Calculated properties

r2SCAN+D3(BJ) run on BaLu2O4 (I41/amd), P substituting for O, 1 in 16 finished: net spin magnetization integrated over the cell = 1 μ_B, highest spin moment of any atom = 0.582 μ_B
DFT (PBEsol) run on tantalum nickel silicide TaNi₉Si₂ (P4/mmm, No. 123), neutral Ta vacancy (V_Ta), 48-atom cell, from the pure elements finished: E_form = 2.6 eV
TASK run on CuHfNS (R3̄m, No. 166), (112̄0) facet, 9.0 Å film finished: IP = 4.9 eV
r2SCAN-L run on ScGe, (001) film, about 10 Å thick, with Lu for the outermost Sc finished: work function Φ = 2.7 eV
RS-DDH run on Rb₂Tl₄TaNbSe₈ (P4̄2m, No. 111) finished: calculated band gap = 3.0 eV
r2SCAN+SOC run on Pt-Au-Cu compound Pt₂Au₁₉Cu₁₄ (P1̄, No. 2), middle pair (remark: doubtful: it includes the strain energy of another functional's geometry) finished: pair association energy (negative favors association) = 0.025 eV
SOGGA run on titanium manganese antimonide TiMn₂Sb (Fm3̄m, No. 225) finished: DOS within ~0.4 eV of E_F = 0.817 states/eV per atom, spin polarization P close to the Fermi level = -49.59 %, highest spin moment of any atom = 0.606 μ_B
DFT (PBEsol) run on zirconium tungsten nitride Zr₃WN₆ (Cmc2₁, No. 36) finished: heat of formation = -1.4 eV/atom